{"formula": "rhombohedral ordered MgSn₀.₅Ge₀.₅S₃", "sg": "R3", "xc": "DFT (r2SCAN)", "calculated density [g/cm3]": 3.580, "mean distance to the closest neighbouring atom [Å]": 2.454, "a [Å]": 6.336, "cell length c [Å]": 17.30, "mean distance d_avg of the 4 nearest atoms from the S site [Å]": 2.546}
{"formula": "monoclinic AsIr₄Sb₃Te₄", "sg": "Cm", "xc": "DFT-PBEsol", "calculated density [g/cm3]": 10.72, "mean distance to the closest neighbouring atom [Å]": 2.581, "a [Å]": 10.42, "cell length b [Å]": 8.051, "cell length c [Å]": 8.159, "lattice parameter β (conventional cell) [°]": 128.9}
{"formula": "BaYZn3Ag", "sg": "Cc", "xc": "DFT (r2SCAN)", "calculated density [g/cm3]": 6.051, "mean distance to the closest neighbouring atom [Å]": 2.766, "a [Å]": 9.411, "cell length b [Å]": 8.216, "cell length c [Å]": 8.424, "lattice parameter β (conventional cell) [°]": 116.7}
{"formula": "monoclinic C₂NO₃Y₆", "sg": "C2/m", "xc": "DFT (r2SCAN)", "calculated density [g/cm3]": 5.749, "mean distance to the closest neighbouring atom [Å]": 2.446, "a [Å]": 6.038, "cell length b [Å]": 10.46, "cell length c [Å]": 6.012, "lattice parameter β (conventional cell) [°]": 109.5}
{"formula": "trigonal CdS", "sg": "P3₁21", "xc": "DFT (r2SCAN)", "calculated density [g/cm3]": 5.490, "mean distance to the closest neighbouring atom [Å]": 2.534, "a [Å]": 3.981, "cell length c [Å]": 9.551, "mean distance d_avg of the 4 nearest atoms from the S site [Å]": 2.604, "lab value": "CdS (greenockite, hexagonal, P63mc): density 4.82 g/cm³"}
{"formula": "rhombohedral CrF₃O₃Rb₃", "sg": "R3", "xc": "hybrid DFT (HSE06)", "calculated density [g/cm3]": 3.751, "mean distance to the closest neighbouring atom [Å]": 2.097, "a [Å]": 6.410, "cell length c [Å]": 15.43, "mean distance d_avg of the 3 nearest atoms from the Cr site [Å]": 1.611}
{"formula": "NbSeS4", "sg": "C2/c", "xc": "r2SCAN+D3(BJ)", "calculated density [g/cm3]": 3.637, "mean distance to the closest neighbouring atom [Å]": 2.251, "a [Å]": 11.34, "cell length b [Å]": 7.309, "cell length c [Å]": 6.616, "lattice parameter β (conventional cell) [°]": 90.49}
{"formula": "hexagonal BaZn₂", "sg": "P6/mmm", "xc": "DFT (r2SCAN)", "calculated density [g/cm3]": 5.268, "mean distance to the closest neighbouring atom [Å]": 2.957, "a [Å]": 4.644, "cell length c [Å]": 4.525, "mean distance d_avg of the 10 nearest atoms from the Zn site [Å]": 3.362}
{"formula": "orthorhombic Mo₂Si₃V", "sg": "Amm2", "xc": "DFT (r2SCAN)", "calculated density [g/cm3]": 6.609, "mean distance to the closest neighbouring atom [Å]": 2.605, "a [Å]": 4.491, "cell length b [Å]": 4.537, "cell length c [Å]": 8.066, "mean distance d_avg of the 10 nearest atoms from the V site [Å]": 2.639}
{"formula": "tetragonal Al₃BaSi", "sg": "I4mm", "xc": "DFT (r2SCAN)", "calculated density [g/cm3]": 3.636, "a [Å]": 4.587, "cell length c [Å]": 10.69, "average first-shell bond length around the Al site [Å]": 2.669}
{"formula": "tetragonal Al₃Mn₂Ni", "sg": "P4/mmm", "xc": "DFT-PBEsol", "calculated density [g/cm3]": 5.596, "mean distance to the closest neighbouring atom [Å]": 2.522, "a [Å]": 2.759, "cell length c [Å]": 9.727, "mean distance d_avg of the 8 nearest atoms from the Ni site [Å]": 2.480}
{"formula": "Mn2CoGe", "sg": "F-43m", "case": "-0.75% uniaxial strain along [001]", "xc": "DFT (r2SCAN)", "calculated density [g/cm3]": 7.612, "mean distance to the closest neighbouring atom [Å]": 2.577, "minimum first-shell distance around Mn [Å]": 2.577, "maximum distance from Mn to its first-shell neighbors [Å]": 2.577, "mean lateral strain ε_lat [%]": 0.364}
{"formula": "BaSrLa2Pt8", "sg": "Immm", "xc": "DFT (r2SCAN)", "calculated density [g/cm3]": 11.88, "mean distance to the closest neighbouring atom [Å]": 2.802, "a [Å]": 4.424, "cell length b [Å]": 7.676, "cell length c [Å]": 16.98, "mean distance d_avg of the 3 nearest atoms from the Pt site [Å]": 2.557}
{"formula": "SnSi3", "sg": "Cm", "xc": "DFT (r2SCAN)", "calculated density [g/cm3]": 3.603, "mean distance to the closest neighbouring atom [Å]": 2.415, "a [Å]": 13.38, "cell length b [Å]": 4.038, "cell length c [Å]": 7.027, "lattice parameter β (conventional cell) [°]": 99.81}
{"formula": "tetragonal AgAu₅Pt₂", "sg": "I4/mmm", "xc": "DFT (r2SCAN)", "calculated density [g/cm3]": 18.26, "mean distance to the closest neighbouring atom [Å]": 2.870, "a [Å]": 5.788, "cell length c [Å]": 8.051, "mean bond length at the Ag site for 12-fold coordination [Å]": 2.878, "mean bond length at the Au site for 12-fold coordination [Å]": 2.878}
{"formula": "cubic AlN", "sg": "Fm3̄m", "case": "(110) biaxial strain, ε = -3%", "xc": "DFT (r2SCAN)", "calculated density [g/cm3]": 4.369, "mean distance to the closest neighbouring atom [Å]": 1.956, "minimum first-shell distance around Al [Å]": 1.956, "maximum distance from Al to its first-shell neighbors [Å]": 1.996, "relative change in the (110) interplanar spacing [%]": 0.888, "lab value": "unstrained AlN (hexagonal, P63mc): density 3.26 g/cm³ (theoretical)"}